Simulation summary

compound  symmetry  system  functional  remark  surface energy σ [J m-2]
Re₂IrRhCu₂S₈(1 0 0) slab  I4̄, no. 82  -  r²SCAN  -  0.89
Al₂GaMnTi₄(2 0 1) slab  Pmmm, no. 47  -  r²SCAN  -  1.68
MoLa₂O₆(0001) slab  P3̄c1, no. 165  -  r²SCAN  -  0.48
CuFe2O2F4  P42/mnm  (105) surface  r2SCAN+rVV10  -  1.02
TaAs  I41md  (110) surface  r²SCAN  -  2.05
MoV₈Ge(2 1 1̄) slab  P2/m, no. 10  -  r²SCAN  -  2.38
AgNi₄Zr(1 1 0) slab  F4̄3m, no. 216  ISPIN = 1  r²SCAN  -  2.38
Be₁₃C₅N₂(1 0 7) slab  I4̄m2, no. 119  -  r²SCAN  -  1.38
V₃O₄(1 1 2) slab  I4/mmm, no. 139  -  r²SCAN  -  1.17
InCd₂LiTe₄(0 1 0) slab  Pmn2₁, no. 31  -  r²SCAN  -  0.26
InTiCo₂(0 0 1) slab  P4/mmm, no. 123  -  r²SCAN  -  1.79
AuBaKTe(0 0 1) slab  P4/nmm, no. 129  -  r²SCAN  -  0.34
GaCuAs₂Se₂(2 0 1) slab  Cm, no. 8  -  r²SCAN  may be polar  0.29
Ir₄Bi₃CeO₁₄(022̄1) slab  R3̄m, no. 166  -  r²SCAN  -  1.16
Si₂O₃F₂(0001) slab  P6mm, no. 183  -  r²SCAN  -  0.08
In₅CuS₈ thiospinel(2 1 0) slab  -  -  r2SCAN+rVV10  -  0.63
Ga₃Cu₂Mn₇(0 1 0) slab  Immm, no. 71  -  r²SCAN  -  1.38
RhYSb(101̄2) slab  P6₃mc, no. 186  -  r²SCAN  -  0.97
Mn₃GeB(1 1 0) slab  Pm3̄m, no. 221  -  r²SCAN  perhaps lowered by a distortion  1.33
Cu₅Ba₂O₁₀(1 1 2̄) slab  P2/m, no. 10  -  r²SCAN  -  0.29
Al₄Co₈Fe₃Zr(0 0 1) slab  P4/mmm, no. 123  -  r²SCAN  -  2.39
FeH  Fm-3m  (311) surface  r²SCAN  -  1.43
sodium yttrium sulfide(101̄7) slab  R3̄m, no. 166  -  r²SCAN  -  0.56
Sc3RhO6  R3  (01-12) surface  r2SCAN+rVV10  -  1.62
GaInS₃(101̄1) slab  P6₁, no. 169  -  r2SCAN+rVV10  -  0.57
PdLa₂As₂(303̄8) slab  P6₃/mmc, no. 194  -  r²SCAN  -  1.13
Rh₄La₂LiAs₃(1 1 2) slab  P4̄m2, no. 115  -  r²SCAN  -  1.00
indium vanadate-III(0 1 1) slab  -  -  r²SCAN  -  0.72
Tc₄TaZr₃C₄(0 1 0) slab  Pma2, no. 28  -  PBEsol  -  2.06
PdCr₄(1 3 0) slab  I4/m, no. 87  -  r2SCAN+rVV10  -  2.41
Ba3SrHf2Re2O12  Pn-3m  (310) surface  r²SCAN  may be polar  1.58
GaMn₄V₃(1 0 0) slab  Im3̄m, no. 229  -  r²SCAN  -  1.99